When Mo3Sb7 (Im-3m) is calculated with HSE06+D3, the net magnetization is 0.00 μB per atom.
When MnP-type iridium monosilicide is calculated with PBE+D3, the net magnetization is 0.00 μB per atom.